Computed values

gas-phase oxidative-addition pathway from RhCl(CO)₂ + NH₃ to RhH(NH₂)Cl(CO)₂ | transition-state theory with Eckart tunneling on r2SCAN-D4//ωB97X-D3(BJ) (remark: the same calculation in ωB97M-V missed its lab check on rates; may be far slower at low pressure; the pair may be trapped as a complex) | log10 of the bimolecular rate constant in cm³/(molecule·s) at 100 °C (high-pressure limit): -18.3 | log10 of the bimolecular rate constant in cm³/(molecule·s) at 200 °C (high-pressure limit): -17.4 | log10 of the bimolecular rate constant in cm³/(molecule·s) at 300 °C (high-pressure limit): -16.7 | log10 of the bimolecular rate constant in cm³/(molecule·s) at 400 °C (high-pressure limit): -16.1
gas-phase reaction Hf(N(CH3)2)4 + cyclo[NHSiH2NHSiH2] → Hf(cyclo[NSiH2NHSiH2])(N(CH3)2)3 + HN(CH3)2, second reactant: a molecular model of a silazane ring of two Si; surface modeled: silicon nitride | transition-state theory with Eckart tunneling on r2SCAN-D4//ωB97X-D3(BJ) (remark: not checked against measurements; a structure keeps a stray imaginary mode; overstated, as the saddle lies below the reactants) | log10 of the bimolecular rate constant in cm³/(molecule·s) at 100 °C (high-pressure limit): -14.5 | log10 of the bimolecular rate constant in cm³/(molecule·s) at 200 °C (high-pressure limit): -14.8 | log10 of the bimolecular rate constant in cm³/(molecule·s) at 300 °C (high-pressure limit): -14.8 | log10 of the bimolecular rate constant in cm³/(molecule·s) at 400 °C (high-pressure limit): -14.9
the gas-phase ligand exchange SnCl4 + BH3 → SnHCl3 + BH2Cl | transition-state theory with Eckart tunneling on ωB97M-V//ωB97X-D3(BJ) (remark: not checked against measurements; overstated, as the saddle lies below the reactants) | log10 of the bimolecular rate constant in cm³/(molecule·s) at 100 °C (high-pressure limit): -13.9 | log10 of the bimolecular rate constant in cm³/(molecule·s) at 200 °C (high-pressure limit): -13.6 | log10 of the bimolecular rate constant in cm³/(molecule·s) at 300 °C (high-pressure limit): -13.4 | log10 of the bimolecular rate constant in cm³/(molecule·s) at 400 °C (high-pressure limit): -13.3
gas-phase oxidative addition Ru(CH3)Cp(CO) + NH3 → RuH(CH3)(NH2)Cp(CO) | transition-state theory with Eckart tunneling on ωB97M-V//ωB97X-D3(BJ) (remark: this method missed its lab check on rates; may be far slower at low pressure) | log10 of the bimolecular rate constant in cm³/(molecule·s) at 100 °C (high-pressure limit): -21.0 | log10 of the bimolecular rate constant in cm³/(molecule·s) at 200 °C (high-pressure limit): -19.6 | log10 of the bimolecular rate constant in cm³/(molecule·s) at 300 °C (high-pressure limit): -18.6 | log10 of the bimolecular rate constant in cm³/(molecule·s) at 400 °C (high-pressure limit): -17.8